Crystal  Space group  System  Functional  Remark  Calculated band gap Eg [eV]
SnZnSe2  P3m1  -  PBEsol0  -  1.55
Li4IrO4  I4/m  -  PBEsol+SOC  not the ground state; doubtful: the gap is so narrow that the bands may be crossed or inverted  0.09
CdPb3Zn2O6  Cmm2  on the lattice of CdSn3Zn2O6  evGW@r2SCAN  -  1.02
BaCoO2  Cmme  -  PBEsol+DMFT  -  2.71
Sn3S5Te  P31m  -  HSE06+D3(BJ)  -  1.67
SnF4  C2/c  -  HSE06+D3  -  4.85
SnTe3  Pmmn  -  hybrid DFT (HSE06)  -  0.00
C6H4BrNO  P2_1  at 3 GPa  DD-RSH-CAM  -  3.76
In4BiAs2Sb  P-4m2  -  hybrid DFT (HSE06)  -  0.00
Ba2La2O5  P2_1/c  +1.5% biaxial strain in the (001) plane  GW (G0W0@PBEsol)  -  5.46
HfZr2S6  P-31m  on the lattice of HfTi2S6  DFT-LDA  -  0.24
HfTiW2C3  Cm  -  mBEEF  -  0.00